Simulation summary

Q: What does MACE-MPA-0 (machine-learned potential) give for CaCu3O4 in Cmmm (-0.5% uniaxial strain along [010])?
A: The strain energy per atom is 0.264 meV/atom and the σ (uniaxial, tension positive) is -1.373 GPa.

Q: What does HSE give for Cs$_{4}$RbKBi$_{2}$ intermetallic in P$\bar{6}$m2?
A: The cell length a is 6.456 Å, the unit-cell parameter c is 12.19 Å, the mass density is 4.054 g cm⁻³ and the nearest-neighbor distance averaged over all atoms is 3.885 Å.

Task: estimate the HSE result for CsAuF$_{6}$ (cesium gold fluoride) in R$\bar{3}$.
Answer: calculated VBM–CBM gap 4.77 eV

Task: estimate the rev-vdW-DF2 result for PbCdSe$_{2}$ (lead cadmium selenide) in Pmmn.
Answer: modulus of rigidity (Hill average) 12.12 GPa, polycrystalline Young's modulus (Hill) 31.52 GPa and Poisson's ratio from the Hill-averaged bulk and shear moduli 0.300

Q: What does r2SCAN+SOC give for TaNb$_{2}$Mo$_{4}$ intermetallic in R3m?
A: The density of states N(E) averaged over approximately E$_{F}$ ± 0.2 eV is 0.923 states/eV per atom.

Task: estimate the GGA-PBEsol result for CaAuGa$_{6}$ intermetallic in P4/mmm ((001) biaxial strain, ε$_{∥}$ = +3%, ε$_{⊥}$ = 0).
Answer: strain energy per atom 13.79 meV/atom and half-trace of the in-plane stress tensor (compression negative) 3.535 GPa

Task: estimate the PET-OMAD-S (machine-learned potential) result for In$_{5}$GaSb$_{6}$ (indium gallium antimonide) in P3m1.
Answer: frequency of the lowest Γ-point optical mode (negative values denote imaginary frequencies) 22.08 cm⁻¹

Q: What does HSE give for Nb3Ru5Co4 in Pmmm?
A: The formation energy is 0.04 eV/atom.